| formula | symmetry | case | functional | result |
|---|---|---|---|---|
| HZO | Pc | Cr replacing Hf (Cr_Hf), polar orthorhombic phase, Hf and Zr in alternate (001) planes, charge -1, spin 3/2, about C1 symmetry | HSE06 | net spin on all the Cr atoms 2.89 electrons; net spin on all the Hf atoms 0.01 electrons; net spin on all the O atoms 0.08 electrons; net spin on all the Zr atoms 0.02 electrons |
| silicon | - | substitutional Ga atom complexed with the Cr interstitial (Ga_Si–Cr_i), charge +1, spin 2, about Cs symmetry | r2SCAN on HSE06 geometries | net spin on all the Cr atoms 3.53 electrons; net spin on all the Ga atoms -0.02 electrons; net spin on all the Si atoms 0.49 electrons |